{"formula": "Ba4Si3GeN8", "sg": "P-4", "xc": "r2SCAN50", "remark": "doubtful: it includes the strain energy of another functional's geometry", "alloy formation enthalpy from the I-42d parent compounds BaSiN2 and BaGeN2 [meV/atom]": 10.82}